Task: estimate the DFT-HSE06 result for MgC2 (P42/mnm) (remark: doubtful).
Answer: harmonic average of the effective mass of holes over crystal directions 1.323 mₑ

Task: estimate the DFT-r2SCAN result for BaMgO2 (P4/nmm) (remark: doubtful).
Answer: harmonic average of the effective mass of holes over crystal directions 1.458 mₑ